First-principles data

Compound; Space group; System; Theory; Remark; Result
orthorhombic dinickel silicide; Pnma, No. 62; random distribution of Ni on the Si sublattice, 12.0 per 100 lattice sites, i.e. 36% of the Si sublattice, ferromagnetic initialization; DFT-PBEsol; a cell changed shape, which a film might not allow; "closest Si···Si contact 2.72 Å; minimum Si–Ni nearest-neighbor distance 2.26 Å; closest Ni···Ni contact 2.34 Å"
orthorhombic titanium monosilicide; Pnma, No. 62; random vacancies on the Si sublattice, 6.2 per 100 lattice sites, i.e. 12% of the Si sublattice, ferromagnetic initialization; DFT-PBEsol; relaxed without spin; "closest Si···Si contact 2.34 Å; minimum Si–Ti nearest-neighbor distance 2.48 Å; closest Ti···Ti contact 2.96 Å"